Simulation summary

formula; symmetry; system; method; remark; result
rhombohedral indium gallium antimonide (In3Ga2Sb5); R3m; +1.5% biaxial strain parallel to (0001), zero out-of-plane strain; GGA-PBEsol; doubtful; density of states within about 0.2 eV of the Fermi level 0.040 states/eV per atom
monoclinic HfSSe; C2/m; [010], [001] shear strain component = +1.5%; GW (G0W0 from PBE); -; computed smallest direct gap 1.156 eV
HgBi3; Pm-3m; -; SCAN; doubtful; mean Fermi velocity 5.601 10⁵ m/s
tetragonal intermetallic WNbCo6; P4/mmm; -; GGA-PBEsol; -; volume 11.3 Å³/atom